Simulation summary

Within r²SCAN+SOC, Al₈W₃ (100) [C2/m, monoclinic] (13.4 Å thick film) is found to have a density of states within about 0.2 eV of the Fermi level of 0.439 states/eV per atom.

Si substituting for Ge (site 1 of 3) in Sr2Ir3CuGe4 [C222] (1 in 12) was studied in DFT (PBEsol), where its density of states within about 0.4 eV of the Fermi level equals 0.568 states/eV per atom.